Si diffusion along the Σ9 (114)[1$\bar{1}$0] STGB in bcc Mo / PBEsol (remark: the same calculation in r2SCAN missed its lab check; may depend on the cell's width) / Si interstitial/interstitialcy migration energy, [22$\bar{1}$] direction: 3.04 eV